Computed values

[r2SCAN+U] Co2(TeO3)F2 [Pnma]: calculated band gap Eg = 3.51 eV
[G0W0@r2SCAN, with spin-orbit coupling where it matters, averaged at 300 K, over all directions] ZnGa4Sb4Te [P1], start: r²SCAN, carriers: electrons: G0W0 avg. electron mass m* = 0.06 mₑ
[GGA-PBEsol] Co3RuGa4 [I4/mmm]: heat of formation = -0.33 eV/atom
[r²SCAN] TiAl9 [Cmmm], (041) facet: workfunction = 4.14 eV
[r2SCAN+rVV10] Li3Ti2V3FeCo4Ge5 [Imm2]: net magnetization = 0.00 Bohr magnetons per atom
[r²SCAN] Ba4Re6O19 [I23]: αV/3 at 300 K (r2SCAN, full QHA) = 5.3 ×10⁻⁶ K⁻¹, degree of cancellation of the positive thermal expansivity contribution by negative-γ phonon modes at T = 300 K (r2SCAN meta-GGA) = 1 %, estimated high-temperature thermal pressure coefficient (r2SCAN) = 2.67 MPa/K
[r2SCAN, Reuss's bound at 300 K] Zn6Mn5Ge3N14 [P3]: r2SCAN Reuss-averaged bulk modulus at 300 K = 160.0 GPa
[r²SCAN] Na3Mo4O12 [Im-3]: K0 = 150 GPa
[Boltzmann equation in r2SCAN+U] Cu4MgTa3O12 [R3], temperature: 300 (remark: without scattering by spins): average κ_lat (r2SCAN+U, 300 K) = 4.55 W/m·K, lowest directional κL at 300 K (r2SCAN+U, phonon BTE) = 4.36 W/m·K, ratio of κph along the most conductive direction to that along the least conductive (300 K, Boltzmann equation, r²SCAN+U) = 1.14
[HSE06] AgIr2S4 [C2/m]: calculated smallest direct gap = 1.74 eV, calculated band gap including spin-orbit coupling = 1.57 eV, density = 8.72 g/cm3, decomposition energy ΔEd (compound minus competing phases) = 41 meV/atom
[r²SCAN] Hf2SnN MAX phase [P63/mmc]: heat of formation = -1.09 eV/atom
[strained cells' levels (r2SCAN, without spin-orbit coupling)] Ba8Au4AsP3 [Pm-3m], temperature: 600, bands: hse06, carriers: holes, doping: 19: DP constant for holes = 1.1 eV